optB88-vdW//rev-vdW-DF2 run on surface dissociation step CH3CH2CH2* + * → CH3CHCH2* + H* on N/Ti-terminated TiN(100) (remark: not checked against measurements) finished: reaction energy relative to isolated adsorbed species, without coadsorbate interactions = 0.68 eV
rev-vdW-DF2 run on the reaction CH3N(CH2)CH2CN(CH3)CH3* + O* → CH3N(CH)CH2CN(CH3)CH3* + OH* on Ni(111) (remark: not checked against measurements) finished: reaction energy relative to isolated adsorbed species, without coadsorbate interactions = 0.27 eV
HSE06-D3(BJ)//r²SCAN+rVV10 run on amorphous SiO2 surface with an OH density of 4.1 nm⁻², reaction O-H* + (O)2AlMe* → (O)3Al* + CH4 (later ligand exchange; following O-H* + AlMe3 → O-AlMe2* + CH4 and then O-H* + O-AlMe2* → (O)2AlMe* + CH4; the grafted Al is bonded to two O and one OH of the surface), lateral cell area of 1.45 nm² (remark: not checked against measurements; one patch of a glass that a learned potential made) finished: reaction energy to the separated products = 0.12 eV
RPBE//r²SCAN+rVV10 run on NH2/NH-terminated β-Si3N4(10-10) (4.5 and 4.5 nm⁻², respectively), etch step (*N)2SiF2 + HF(g) + NH3(g) → (*N)SiF3 + *NH + NH3(g) (HF breaking the Si-N back bond, with NH3 as the proton's relay; once the site has reacted with 1 HF), A = 1.32 nm² per surface cell (remark: not checked against measurements; other bonds change too) finished: lowest reaction energy found among the sites, separated reactants to separated products = -0.78 eV
rev-vdW-DF2 run on the reaction Ni(acac)* → Ni* + acac* on Al/Ni-terminated NiAl(110), acac: acetylacetonate (remark: this method puts whole depositions too far uphill) finished: reaction energy relative to isolated adsorbed species, without coadsorbate interactions = 0.27 eV
r²SCAN+rVV10 run on porous OSG (SiCOH) with CH3/Si = 2/3 (Si27C18O45H54 cell), reaction Si-CH3 + H2 → Si-H + CH4 of one molecule with one Si-CH3 bond, for one 1.83 Å Si–C bond selected for low product energy, attacked Si coordinated by 3 O and 1 C, leaving C by 3 H and 1 Si, at 110°, 110° and 111° to the breaking bond (remark: this method missed its lab check on reaction energies; the glass is a bond-switching model) finished: reaction energy (relative to the gas-phase molecule and pristine glass, by-product in the gas phase, negative if exothermic) = -0.07 eV
rev-vdW-DF2//r²SCAN+rVV10 run on bare Mo(110), reaction FC6H4NH2 → C6H5FN* + H* (by N-H scission), 1.12 nm² cell (remark: not checked against measurements) finished: annealed-surface reaction energy, separated reactants to adsorbed products = -3.43 eV
RPBE//rev-vdW-DF2 run on decomposition SiH3Cl* → SiH2Cl* + H* over Ni-terminated δ-Ni2Si(100), indexed with b < a < c (remark: not checked against measurements) finished: reaction energy relative to isolated adsorbed species, without coadsorbate interactions = -0.37 eV
r²SCAN on r²SCAN+rVV10 geometries run on B- and P-doped silica glass with B:P:Si = 3:2:14 (simulated as Si28B6P4O75), reaction P-O + NH3 → P-NH2 + H-O of one molecule with one P-O bond, at a representative 1.58 Å P–O bond, with the attacked P coordinated by 4 O, and the leaving O by 1 B and 1 P at 140° to that bond (remark: the same calculation in r2SCAN+rVV10 missed its lab check on reaction energies; the glass is a bond-switching model; other bonds change too) finished: energy change on reaction, starting from the free gas and the gas-free glass (negative when favoured) = 0.09 eV
optB88-vdW//rev-vdW-DF2 run on the reaction Co(Me-amd)* + H* → Co* + HMe-amd* on Al/Co-terminated CoAl(110), HMe-amd: N,N'-dimethylacetamidine, Me-amd: N,N'-dimethylacetamidinate (remark: this method puts whole depositions too far uphill; the program warned about an electronic state) finished: reaction energy relative to isolated adsorbed species, without coadsorbate interactions = 0.39 eV
optB88-vdW//rev-vdW-DF2 run on reaction cyclo[CCHCHCHCHCH]* → CHCHCHCHCHC* on Si-terminated tetragonal MoSi2(112) (remark: not checked against measurements) finished: reaction energy relative to isolated adsorbed species, without coadsorbate interactions = 0.75 eV
r²SCAN+rVV10 run on 7 at.% F-doped silica glass (SiOF) modeled as Si36F8O68, reaction Si-F + HBr → Si-Br + HF of one molecule with one Si-F bond, attack at Si bearing 1 F and 3 O, leaving F attached to 1 Si, at one 1.58 Å bond selected for a low-energy product (remark: this method missed its lab check on reaction energies; the glass is a bond-switching model) finished: reaction energy (relative to the gas-phase molecule and pristine glass, by-product in the gas phase, negative if exothermic) = 0.49 eV
RPBE//rev-vdW-DF2 run on the reaction Al(CH3CH(CH2)CH3)3Br* + ScBr2* → Al(CH3CH(CH2)CH3)2Br* + Sc(CH3CH(CH2)CH3)Br2* on Al/Sc-terminated Al3Sc(111) (remark: this method puts whole depositions too far uphill) finished: reaction energy relative to isolated adsorbed species, without coadsorbate interactions = -0.82 eV
rev-vdW-DF2 run on the reaction SiFN(CH3)2* → SiN(CH3)2* + F* on Ru/Si-terminated CsCl-type RuSi(110) (remark: not checked against measurements) finished: reaction energy relative to isolated adsorbed species, without coadsorbate interactions = 0.76 eV
optB88-vdW//rev-vdW-DF2 run on dissociation of adsorbed SiF3CH3 into SiF2CH3* and F* on Si-terminated CoSi2(111) (remark: not checked against measurements) finished: reaction energy relative to isolated adsorbed species, without coadsorbate interactions = -0.08 eV
RPBE//rev-vdW-DF2 run on dissociation of adsorbed SiHCl3 into adsorbed SiCl3 and H on Ru(0001) (remark: not checked against measurements) finished: reaction energy relative to isolated adsorbed species, without coadsorbate interactions = -2.10 eV
HSE06-D3(BJ)//r²SCAN+rVV10 run on amorphous TiO2 surface with an OH density of 4.1 nm⁻², reaction O-H* + Ru(EtCp)2 → O-Ru(EtCp)* + EtCpH (Ru(EtCp)2 = bis(ethylcyclopentadienyl)ruthenium) at a full inhibitor layer of ethanol (bound by EtOH + OH* → C2H5O* + H2O; 4.1 per nm²), less one molecule per cell,, slab cell with a surface area of 1.46 nm² (remark: not checked against measurements; one patch of a glass that a learned potential made) finished: reaction energy to the adsorbed products, relative to the separated reactants = 0.71 eV
r²SCAN+rVV10 run on bare Cu(111), reaction CHO2* → H* + CO2 at a full inhibitor layer of HCOOH (bound by HCOOH → CHO2* + ½ H2; 6.7 per nm²), 1.48 nm² cell (remark: this method missed its lab check on layers' densities and losses; other bonds change too) finished: energy of reaction to the adsorbed products = 0.17 eV, reaction energy to the separated products = 0.66 eV, energy cost of desorbing the volatile by-product = 0.49 eV
optB88-vdW//r²SCAN+rVV10 run on Si(100)-2×1 fully covered by H–Si–Si–OH dimers with the same orientation along the row, reaction Si-H* + MoO2Cl2 → Si-(MoO2Cl2·H)*, slab cell with a surface area of 1.18 nm² (remark: not checked against measurements) finished: reaction energy to the adsorbed products, relative to the separated reactants = -0.85 eV
optB88-vdW//rev-vdW-DF2 run on SiClF2(ads) → SiClF(ads) + F(ads) on Si-terminated tetragonal WSi2(112) (remark: not checked against measurements) finished: reaction energy relative to isolated adsorbed species, without coadsorbate interactions = -0.11 eV
optB88-vdW//rev-vdW-DF2 run on the reaction Ir(MeCp)(cod)* → Ir(MeCp)* + cod* on Ir(211), cod: 1,5-cyclooctadiene (remark: this method puts whole depositions too far uphill) finished: reaction energy relative to isolated adsorbed species, without coadsorbate interactions = -1.47 eV
r²SCAN+rVV10//rev-vdW-DF2 run on dissociation of adsorbed HN(CH3)2 into adsorbed N(CH3)2 and H on Mo/N-terminated β-Mo2N(001) (remark: not checked against measurements) finished: reaction energy relative to isolated adsorbed species, without coadsorbate interactions = -0.07 eV
optB88-vdW//r²SCAN+rVV10 run on W (110), bare, reaction HfCp2Me2 → Hf(C5H5)2Me* + Me* (HfCp2Me2 = bis(cyclopentadienyl)dimethylhafnium) at a full inhibitor layer of bis(dimethylamino)dimethylsilane (bound by SiMe2(NMe2)2 → SiC4H12N* + C2H6N*; 1.3 per nm²), less one molecule per cell,, slab cell with a surface area of 1.48 nm² (remark: not checked against measurements) finished: reaction energy to the adsorbed products, relative to the separated reactants = -0.88 eV
RPBE//rev-vdW-DF2 run on the reaction CH2CHCH2O* + O* → CHCHCH2O* + OH* on Co(0001) (remark: not checked against measurements) finished: reaction energy relative to isolated adsorbed species, without coadsorbate interactions = 0.38 eV